Al6As5Sb (space group P-4m2)
functional: r2SCAN+rVV10
volume: 23.7 Å³/atom